{"compound": "monoclinic HfO2", "space_group": "P21/c", "system": "S on O's site next to Si on Hf's site, charge -1, spin 1/2, on the O site with 4 Hf at a mean 2.20 Å, about C1 symmetry, nucleus: S with 1 Si at 2.26 Å and 3 Hf at 2.46 to 2.50 Å, part of the defect, 2.26 Å from the atom with the most spin", "method": "r2SCAN on HSE06 geometries", "remark": "this charge is never the stable one", "quadrupole coupling eQVzz/h of ³³S [MHz]": -12.7, "net spin on the atom (in its Voronoi cell) [electrons]": 0.135}
{"compound": "c-BN", "system": "complex formed by a S-on-N substitution and interstitial H, charge +1, spin 1/2, about Cs symmetry, nucleus: S with 4 B at 1.72 to 1.80 Å, part of the defect, 1.72 Å from the atom with the most spin", "method": "PBEsol on HSE06 geometries", "remark": "this charge is never the stable one", "quadrupole coupling eQVzz/h of ³³S [MHz]": -3.29, "net spin on the atom (in its Voronoi cell) [electrons]": 0.042}
{"compound": "alpha-quartz SiO2", "space_group": "P3_221, trigonal", "system": "complex formed by a C-on-Si substitution and a S-on-O substitution, charge +1, spin 1/2, about C1 symmetry, nucleus: S with 1 Si at 2.09 Å, part of the defect and with the most spin", "method": "HSE06 hybrid DFT", "quadrupole coupling eQVzz/h of ³³S [MHz]": -43.5, "field-gradient asymmetry η": 0.75, "net spin on the atom (in its Voronoi cell) [electrons]": 0.880, "net s spin on the atom (in its PAW sphere) [electrons]": 0.014, "net p spin on the atom (in its PAW sphere) [electrons]": 0.518, "net d spin on the atom (in its PAW sphere) [electrons]": 0.002}
{"compound": "HfZrO4", "space_group": "Pc, monoclinic", "system": "S-on-O substitution, polar orthorhombic phase, Hf and Zr in alternate (001) planes, charge -1, spin 1/2, on the O site with 1 Hf and 2 Zr at a mean 2.11 Å, about C1 symmetry, nucleus: S with 2 Zr at 2.37 to 2.41 Å, 2 Hf at 2.47 to 3.00 Å and 2 O at 2.62 to 2.72 Å, part of the defect, 2.37 Å from the atom with the most spin", "method": "r2SCAN on HSE06 geometries", "quadrupole coupling eQVzz/h of ³³S [MHz]": -7.17, "net spin on the atom (in its Voronoi cell) [electrons]": 0.011}